Within RPBE on r2SCAN geometries, the recoil ejection of AlCl from the surface of Cl/Al(111) at a coverage of 4.8 atoms/nm² (kick along the outward normal to the group fragment of 1 Al and 1 Cl as a whole with ligands that it shared with its neighbours, which has 9 Al-Al and 1 Cl-Al bonds to the surface and whose Al lies 5.60 Å below the highest atom, 0.83 nm² cell at 0 K) (remark: the same calculation in r2SCAN missed its lab check on differences between elements' cohesive energies) is found to have a frozen-atom removal energy (to take neutral fragment of 1 Al and 1 Cl far away with every atom frozen) of 4.08 eV.
Within ωB97M-V//ωB97X-D3(BJ), the gas-phase ion-pair formation e⁻ + Cr(CO)5(OH2) → Cr(CO)5⁻ + H2O⁺ + e⁻ (remark: not checked against measurements) is found to have a thermodynamic threshold (T = 0 K) of 11.31 eV.
Within HSE06 ΔSCF on HSE06+D3(BJ) geometries, an O atom (bonded to 3 Hf at 2.00 to 2.18 Å; 2.4 Å from the defect's centre; 4.1 Å into the amorphous HfO2 from the interface) at an O vacancy (charge +1; spin moment 1 μB; 3.2 Å into the amorphous HfO2 from the interface) in a stack of amorphous HfO2 on monolayer WS2 (remark: atoms' shifts narrowly missed their lab check; one small model of the interface; the mean of any spin-split line) is found to have an O 1s core-level shift (CLS) referenced to the same atom in the defect-free cell of 0.47 eV.
A nearest-neighbor Zn_Al–H_i pair in wurtzite AlN (net spin 1 μB at charge +1 and 0 μB at charge 0) was studied in HISS (remark: such values missed their lab check), where its emission bandwidth at 0 K for electron capture by a center of charge +1 equals 0.56 eV.
A nearest-neighbor N_O–N_O pair in rock-salt MgO (charge -1, spin 1/2, about D2h symmetry, nucleus: O with 6 Mg at 2.07 to 2.11 Å, 3.02 Å from the atom with the most spin, mean of 4 alike) was studied in HSE06, where its smallest-magnitude principal value of the ¹⁷O hyperfine tensor equals 0.90 MHz, its ¹⁷O A-tensor eigenvalue of intermediate magnitude equals 1.14 MHz, its largest-magnitude principal value of the ¹⁷O hyperfine tensor equals 1.21 MHz and its core contribution to the ¹⁷O Fermi contact term equals -0.10 MHz.
Within r2SCAN+rVV10//rev-vdW-DF2, breakdown of SiH2CH3 already adsorbed on Si/Ti-terminated Ti5Si3(0001) into CH3* and SiH2* (remark: the same calculation in rev-vdW-DF2 missed its lab check; run without spin, with rev-vdW-DF2's change with spin added; the program warned about an electronic state) is found to have an activation energy from the adsorbed reactant of 1.60 eV.
An N atom (in C6H16HfN2; bonded to 2 C and Hf, and to Zr of the surface) of the adsorbed product of the step O-H* + O-Hf(NEtMe)3* → (O)2Hf(NEtMe)2* + HNEtMe (earlier: Hf(NEtMe)4 binds at O-H and loses NEtMe as HNEtMe) on hydroxylated monoclinic ZrO2(001), with 7.5 bridging OH per nm² (coverage 0.93 per nm²) was studied in HSE06 ΔSCF on r2SCAN+rVV10 geometries (remark: not checked against measurements; the product may have lower forms), where its N 1s BE shift with respect to N attached to 2 C and one Hf in gas-phase tetrakis(ethylmethylamino)hafnium equals -0.01 eV.
rock salt AlN with Sb on 4.17% of the cation sites (stress-free, one quasi-random Al46Sb2N48 cell) was studied in r2SCAN+rVV10, where its volume per cation site equals 17.13 Å^3.
A nearest-neighbor F_O–Ge_Al pair in α-Al2O3 (charge +1, spin 1/2, about C1 symmetry, nucleus: F with 3 Al at 1.82 to 2.12 Å, part of the defect, 2.3 Å from the atom with the most spin) was studied in HSE06 (remark: this charge is never the stable one; in a test radical the isotropic part was over 25% off the all-electron value), where its ¹⁹F hyperfine A-tensor eigenvalue with the smallest absolute value equals 769 MHz, its intermediate-magnitude principal value of the ¹⁹F hyperfine tensor equals 770 MHz, its principal value of A(¹⁹F) with the largest magnitude equals 1092 MHz and its core contribution to the ¹⁹F Fermi-contact hyperfine coupling equals -58.9 MHz.
(100) cleavage with V replacing Ti atoms at the fracture plane in cubic TiN in Fm-3m (2.79 V per nm² or 1 per 4 primitive cells of the plane, neutral cell, cut between atomic planes 2.12 Å apart, with Ti and N outermost on both sides) was studied in r2SCAN, where its traction at a rigid opening displacement of 2.2 Å equals 2.49 GPa.
the reaction Si(CH3)3(OCH(CH2N(CH3)2)(CH3))* → Si(CH3)2(OCH(CH2N(CH3)2)(CH3))* + CH3* on Ni(111) was studied in rev-vdW-DF2 (remark: this method missed its lab check), where its activation energy from the adsorbed reactant equals 1.77 eV and its transition-state energy relative to the gas-phase reactant equals 0.32 eV.
Within PBEsol, Ru at the W(001)/TiN(001) coincidence interface (one solute atom per 0.80 nm², matched at 8:9 surface cells, rotated by 45°, TiN strained by -0.2% and -0.2%) (remark: not checked against measurements; an idealized interface, with no sites tried inside the TiN) is found to have a minimum segregation energy over all sites, relative to a substitutional site in bulk W (negative if bound) of -1.55 eV.
The reaction Ga(OiPr)* + 2 F* → Ga vacancy + GaF2(OiPr)(g) at a top Ga atom (originally bonded to 5 F) on GaF3(01-12) at its fivefold site (2.01 nm² cell) was studied in rev-vdW-DF2//r2SCAN+rVV10 (remark: not checked against measurements), where its desorption energy (E_des) of the etch product equals 4.13 eV.
A Cl atom (in BCl2; bonded to B; one of 2 alike) of reacted BCl3 (split into BCl2 (on O) and CH3Cl (with CH3 from the slab, with no bond to the surface)) on (101) surface of α-cristobalite SiO2 with OCH3 at a coverage of 4.9 nm⁻² (coverage 0.61 per nm²) was studied in r2SCAN+rVV10 (remark: other products may be lower), where its Cl-B bond distance equals 1.76 angstrom and its z coordinate relative to the highest non-hydrogen atom of the slab without adsorbate equals 1.4 angstrom.
Within r2SCAN, one impact of a neutral 25 eV Xe atom on isolated graphene monolayer (incident along the normal, on a line that passes 1.10 Å from C at the top and 1.11 Å from C at the top, slab at 0 K, at the moment of the greatest force on the projectile) (remark: not checked against measurements; one trajectory, not a mean) is found to have an E_pot − E_pot(slab at rest, projectile at ∞) of 9.85 eV.
single Sr atom on free-standing monolayer 1H-MoSe2 with a V_MoSe3 vacancy complex (one Mo and three neighbouring Se, cut from the upper face) (where it lands from below) was studied in r2SCAN+rVV10, where its net Bader charge of Sr equals 1.48 e, its Hirshfeld-partitioned spin magnetization on Sr equals 0.00 μ_B, its total magnetization equals 0.0 μ_B, its nearest-neighbour Sr–Se distance equals 3.12 angstrom and its nearest-neighbour Sr–Mo distance equals 3.22 angstrom.